Calculations on the reaction [C5H7O2]* + Ti(NMe2)4 → NMe2* + [C5H7O2]Ti(NMe2)3 (Ti(NMe2)4 = tetrakis(dimethylamido)titanium) at a full inhibitor layer of acetylacetone (enol) (bound by Hacac + NH2* → C5H7O2* + NH3; 3.4 per nm²), less one molecule per cell, on amorphous Si₃N₄ surface with 4.3 NH₂ nm⁻² and 4.3 NH nm⁻² (1.16 nm² cell, gas at 10 Pa) with transition-state theory on r²SCAN+rVV10 (remark: not checked against measurements; from a constrained structure, not a true saddle; its edge-sharing tetrahedra may be unusually reactive; one patch of a glass that a learned potential made; the final products' energy is unknown; the slab has a lower form; with estimated vibrations) yield a log₁₀ of the net reaction rate per surface site (s⁻¹) at 150 °C, side reactions ignored of -42.7, a log₁₀ of the net reaction rate per surface site (s⁻¹) at 250 °C, side reactions ignored of -35.4 and a log₁₀ of the net reaction rate per surface site (s⁻¹) at 350 °C, side reactions ignored of -30.3. Calculations on the etch step (*O)3SiH + HF(g) + NH3(g) → (*O)2SiHF + *OH + NH3(g) (HF breaking the Si-O back bond, with NH3 as the proton's relay) on α-cristobalite SiO2(101) with 4.9 Si-H per nm² (1.63 nm² cell) with RPBE//r²SCAN+rVV10 (remark: r2SCAN+rVV10 missed its lab check on barriers; a better way to the gas may need less; a higher saddle may lie on the way; the saddle covers only a later part of the step) yield an overall barrier height (greatest energy of any state above any preceding one, desorption steps included) of 0.86 eV. With LDA, we obtain for rutile TiO2 with 1 Mg for Ti and 1 O vacancy in 8 formula units (lowest arrangement found, (001) film at +2% biaxial strain, space group Cm) (remark: not checked against measurements) a deformation energy vs. the unstressed lattice of 23.4 meV per formula unit and an average biaxial stress (+ tensile, − compressive) of 5.8 GPa. With r²SCAN-D4/SMD//B3LYP-D4, we obtain for the aqueous reaction H2O + Si(OH)3(OSi(OH)2(OSi(OH)3)) → Si(OH)4 + Si(OH)3(OSi(OH)3) (undissociated molecules at 1 mol/L in pure water, no explicit solvent) (remark: checked against only a few measurements) a ΔG_rxn at 25 °C of 8.0 kJ mol⁻¹.